First-principles data

Crystal; Case; Method; Remark; Result
cleavage of the Sc–N bond by aqueous F⁻ in the ScF2(H2O)-NHSc(OH)2(H2O) cluster model of ScN; 3 additional explicit water molecules, 1 M etchant, pathway in which the metal first binds the incoming group; r²SCAN-D4/SMD//B3LYP-D4; "this method missed its lab check; includes the metal's uptake of water; the metal may hold too few waters; forms with a further bridge, which can be much lower, were left out"; "Gibbs free energy of the reactant complex relative to the separated reactants at 25 °C -70.9 kJ/mol; Gibbs free energy change at 25 °C from the separated reactants to transition state 1 (Sc-F bond-forming step) -37.9 kJ/mol; G(intermediate) − G(separated reactants) at 25 °C (bond intact, new non-aqua ligand on the metal) -93.0 kJ/mol; ΔG(TS2, Sc–N cleavage + H transfer) vs. separated reactants at 25 °C -47.2 kJ/mol; ΔG(separated reactants → product complex) at 25 °C -159.0 kJ/mol"
aqueous cleavage of the Si-Sb bond of SiF3-SbH2 (a cluster model of antimony-doped silicon) by water; +3 explicit H2O, pure H2O, associative; PBE0-D3(BJ)/SMD//B3LYP-D4; this method missed its lab check; "Gibbs free energy of the reactant complex relative to the separated reactants at 25 °C 29.9 kJ/mol; ΔG‡(TS1) vs. separated reactants (Si–O formation + H transfer, 25 °C) 62.2 kJ/mol; relative free energy ΔG of the adduct IM1 at 25 °C (separated reactants taken as zero) 14.0 kJ/mol; Gibbs free energy of TS2 (Si–Sb bond cleavage) relative to the separated reactants at 25 °C 51.4 kJ/mol; G_rel of intermediate 2 after bond scission and attachment of a new group to the center (25 °C, reference: separated reactants) 41.4 kJ/mol; ΔG(separated reactants → TS3) at 25 °C with 3 H transfers in TS3 43.1 kJ/mol"
the aqueous cleavage of the Si-Si bond of Si(SiH3)2F-SiH3 (a cluster model of silicon) by water (helped by H3PO4); 3 further explicit waters, etchant at 1 mol/L, associative path; LC-ωPBE-D3(BJ)/SMD//B3LYP-D4; this method missed its lab check; "Gibbs free energy of the reactant complex relative to the separated reactants at 25 °C 8.4 kJ/mol; free energy of TS1 with respect to the isolated reactants at 25 °C (Si–O formation with 2 H transfers) 82.1 kJ/mol; relative free energy ΔG of the adduct IM1 at 25 °C (separated reactants taken as zero) 67.2 kJ/mol; ΔG(TS2, Si–Si cleavage) vs. separated reactants at 25 °C 123.9 kJ/mol; G_rel of intermediate 2 after bond scission and attachment of a new group to the center (25 °C, reference: separated reactants) 117.7 kJ/mol; ΔG(separated reactants → TS3) at 25 °C with 2 H transfers in TS3 116.5 kJ/mol"
the aqueous cleavage of the Sc-N bond of Sc(OH)F(H2O)-NHSc(OH)2(H2O) (a cluster model of ScN) by HCl; 3 further explicit waters, etchant at 1 mol/L, its parts already together, a path on which the metal first binds the new group; ωB97M-V/C-PCM//B3LYP-D4; "this method missed its lab check; includes the metal's uptake of water; the metal may hold too few waters; forms with a further bridge, which can be much lower, were left out"; "Gibbs free energy of the reactant complex relative to the separated reactants at 25 °C -157.9 kJ/mol; Gibbs free energy change at 25 °C from the separated reactants to transition state 1 (Sc-Cl bond-forming step) -123.7 kJ/mol; G(intermediate) − G(separated reactants) at 25 °C (bond intact, new non-aqua ligand on the metal) -173.1 kJ/mol; ΔG(TS2, Sc–N cleavage + H transfer) vs. separated reactants at 25 °C -118.5 kJ/mol; ΔG(separated reactants → product complex) at 25 °C -228.1 kJ/mol"
cleavage of the Si–O bond in the cluster model Si(NH2)(OH)2–OSiH3 of silicon oxynitride by HF2⁻ and NH4⁺ in water; 3 extra explicit H2O, [preassociated etchant] = 1 M, associative mechanism; r²SCAN-D4/SMD//B3LYP-D4; this method missed its lab check; "Gibbs free energy of the reactant complex relative to the separated reactants at 25 °C -7.4 kJ/mol; Gibbs free energy change at 25 °C from the separated reactants to transition state 1 (Si-F bond-forming step) 10.5 kJ/mol; relative free energy ΔG of the adduct IM1 at 25 °C (separated reactants taken as zero) -37.5 kJ/mol; Gibbs free energy of TS2 (Si–F bond formation) relative to the separated reactants at 25 °C 8.9 kJ/mol; second-intermediate free energy referenced to the free reactants (adduct, 25 °C) -33.9 kJ/mol; Gibbs energy ΔG of the Si–O bond-breaking transition state TS3 at 25 °C referenced to infinitely separated reactants 17.6 kJ/mol"
NH2O⁻ attack on a Si(GeH3)2(OH)-GeH3 cluster representing SiGe with Si–Ge bond rupture in aqueous medium; 3 extra explicit H2O, [etchant] = 1 M, associative pathway; LC-ωPBE-D3(BJ)/SMD//B3LYP-D4; this method missed its lab check; "Gibbs free energy of the reactant complex relative to the separated reactants at 25 °C -23.3 kJ/mol; ΔG‡(TS1) vs. separated reactants (Si–O formation + H transfer, 25 °C) 21.2 kJ/mol; relative free energy ΔG of the adduct IM1 at 25 °C (separated reactants taken as zero) 3.4 kJ/mol; G_rel of intermediate 2 after bond scission and attachment of a new group to the center (25 °C, reference: separated reactants) 2.8 kJ/mol; ΔG(separated reactants → H-transfer TS3) at 25 °C 10.3 kJ/mol; ΔG(separated reactants → product complex) at 25 °C -78.2 kJ/mol"
the aqueous cleavage of the Si-Ge bond of SiH3-GeH3 (a cluster model of SiGe) by OH⁻ with N(CH3)4⁺; 3 further explicit waters, etchant at 1 mol/L, its parts already together, associative path; ωB97M-V/SMD//B3LYP-D4; this method missed its lab check; "Gibbs free energy of the reactant complex relative to the separated reactants at 25 °C 24.9 kJ/mol; Gibbs free energy change at 25 °C from the separated reactants to transition state 1 (Si-O bond-forming step) 45.9 kJ/mol; relative free energy ΔG of the adduct IM1 at 25 °C (separated reactants taken as zero) 12.0 kJ/mol; G_rel of intermediate 2 after bond scission and attachment of a new group to the center (25 °C, reference: separated reactants) -1.8 kJ/mol; ΔG(separated reactants → H-transfer TS3) at 25 °C 9.8 kJ/mol; ΔG(separated reactants → product complex) at 25 °C -67.1 kJ/mol"
the aqueous cleavage of the Si-Si bond of SiH3-SiH3 (a cluster model of silicon) by HF; 4 further explicit waters, etchant at 1 mol/L, associative path; DLPNO-CCSD(T)/CBS//B3LYP-D4 plus ωB97M-V/SMD solvation; this method missed its lab check; "Gibbs free energy of the reactant complex relative to the separated reactants at 25 °C 31.3 kJ/mol; free energy of TS1 with respect to the isolated reactants at 25 °C (Si–F formation with 2 H transfers) 98.6 kJ/mol; ΔG(separated reactants → intermediate adduct) at 25 °C 91.9 kJ/mol; ΔG(separated reactants → product complex) at 25 °C -54.8 kJ/mol"
aqueous cleavage of the Si-P bond of SiF3-PH2 (a cluster model of phosphorus-doped silicon) by F⁻; 3 extra explicit H2O, [etchant] = 1 M, associative pathway; PBE0-D3(BJ)/SMD//B3LYP-D4; this method missed its lab check; "Gibbs free energy of the reactant complex relative to the separated reactants at 25 °C 37.4 kJ/mol; relative free energy ΔG of the adduct IM1 at 25 °C (separated reactants taken as zero) -21.3 kJ/mol; Gibbs free energy of TS2 (Si–O bond formation) relative to the separated reactants at 25 °C 1.4 kJ/mol; second-intermediate free energy referenced to the free reactants (adduct, 25 °C) -4.9 kJ/mol; Gibbs free energy of the third transition state (Si–P cleavage with 3 H transfers) relative to the separated reactants at 25 °C 31.1 kJ/mol; ΔG(separated reactants → product complex) at 25 °C -92.3 kJ/mol"
aqueous cleavage of the Ge-H bond of GeH3-H by F⁻ with NH4⁺; direct mechanism with no adduct intermediate, 3 additional explicit waters, preformed etchant complex at 1 mol/L; r²SCAN-D4/SMD//B3LYP-D4; this method missed its lab check; "Gibbs free energy of the reactant complex relative to the separated reactants at 25 °C 29.2 kJ/mol; relative Gibbs free energy of the TS for Ge–F formation, Ge–H cleavage and H transfer at 25 °C (separated reactants = 0) 134.6 kJ/mol; ΔG(separated reactants → product complex) at 25 °C 41.1 kJ/mol"
Zn–Se bond cleavage in Zn(OH)(H2O)2-SeH (a cluster model of ZnSe) by HF in aqueous solution; 3 additional explicit water molecules, 1 M etchant, pathway in which the metal first binds the incoming group; LC-ωPBE-D3(BJ)/SMD//B3LYP-D4; "this method missed its lab check; includes the metal's uptake of water; the metal may hold too few waters"; "Gibbs free energy of the reactant complex relative to the separated reactants at 25 °C -33.9 kJ/mol; Gibbs free energy change at 25 °C from the separated reactants to transition state 1 (Zn-F bond-forming step) -5.0 kJ/mol; G(intermediate) − G(separated reactants) at 25 °C (bond intact, new non-aqua ligand on the metal) -37.2 kJ/mol; Gibbs free energy of TS2 (Zn–Se bond cleavage) relative to the separated reactants at 25 °C 23.4 kJ/mol; ΔG(separated reactants → product complex) at 25 °C 8.8 kJ/mol"
aqueous cleavage of the Zr-O bond of ZrF3-OSi(OH)3 (a cluster model of a silicate of Zr) by water; neat H₂O, hydrolytic route, 3 added explicit H₂O; ωB97M-V/C-PCM//B3LYP-D4; "this method missed its lab check; includes the metal's uptake of water; the metal may hold too few waters; forms with a further bridge, which can be much lower, were left out"; "Gibbs free energy of the reactant complex relative to the separated reactants at 25 °C -113.4 kJ/mol; free energy barrier to Zr–O bond breaking measured from the isolated reactants at 25 °C -48.7 kJ/mol; ΔG(separated reactants → product complex) at 25 °C -76.5 kJ/mol"
H3PO4-assisted hydrolysis of the Si-H bond of Si(OSiH3)2(SiH3)-H in aqueous solution (cluster model of silicon's native oxide); 3 extra explicit H2O, [etchant] = 1 M, associative pathway; PBE0-D3(BJ)/SMD//B3LYP-D4; this method missed its lab check; "Gibbs free energy of the reactant complex relative to the separated reactants at 25 °C 26.1 kJ/mol; free energy of TS1 with respect to the isolated reactants at 25 °C (Si–O formation with 2 H transfers) 83.6 kJ/mol; ΔG(separated reactants → intermediate adduct) at 25 °C 64.7 kJ/mol; G(TS2) − G(separated reactants) for the Si–H bond-breaking and H-transfer step at 25 °C 91.6 kJ/mol; ΔG(separated reactants → product complex) at 25 °C -47.9 kJ/mol"
Mo–O bond cleavage in MoO2(OH)-OMoO2OH (a cluster model of MoO3) by H3PO4 in aqueous solution; 2 additional explicit water molecules, 1 M etchant, pathway in which the metal first binds the incoming group; LC-ωPBE-D3(BJ)/SMD//B3LYP-D4; "this method missed its lab check; includes the metal's uptake of water; the metal may hold too few waters; forms with a further bridge, which can be much lower, were left out"; "Gibbs free energy of the reactant complex relative to the separated reactants at 25 °C -0.3 kJ/mol; ΔG‡(TS1) vs. separated reactants (Mo–O formation + H transfer, 25 °C) 19.3 kJ/mol; ΔG for forming the first intermediate, with the bond unbroken and a new non-water ligand on the metal, from the separate reactants at 25 °C -22.5 kJ/mol; Gibbs free energy of the second transition state (H transfer) relative to the separated reactants at 25 °C 2.7 kJ/mol; Gibbs free energy change at 25 °C from the separated reactants to the second intermediate, with the bond intact and a new non-water ligand on the metal center -0.2 kJ/mol; Gibbs energy ΔG of the Mo–O bond-breaking transition state TS3 at 25 °C referenced to infinitely separated reactants 8.7 kJ/mol"
hydrolysis of the Ge–Si bond in the SiGe cluster model Ge(SiH3)(OH)2-SiH3 by H2O in aqueous solution; 1 extra explicit H2O, pure water, direct path, no adduct; PBE0-D3(BJ)/SMD//B3LYP-D4; this method missed its lab check; "Gibbs free energy of the reactant complex relative to the separated reactants at 25 °C 11.1 kJ/mol; transition-state free energy relative to infinitely separated reactants at 25 °C (Ge–O bond forms as Ge–Si bond breaks, with H transfer) 161.5 kJ/mol; ΔG(separated reactants → product complex) at 25 °C 1.8 kJ/mol"
aqueous cleavage of the B-O bond of BF2-OSi(OH)3 (a cluster model of borosilicate glass) by F⁻ with NH4⁺; 3 extra explicit H2O, [preassociated etchant] = 1 M, associative mechanism; LC-ωPBE-D3(BJ)/SMD//B3LYP-D4; this method missed its lab check; "Gibbs free energy of the reactant complex relative to the separated reactants at 25 °C 14.8 kJ/mol; ΔG(separated reactants → intermediate adduct) at 25 °C -51.4 kJ/mol; Gibbs energy of the second transition state relative to the separated reactants (B-F forms, B-O breaks and H transfer, 25 °C) 35.0 kJ/mol; ΔG(separated reactants → product complex) at 25 °C -63.3 kJ/mol"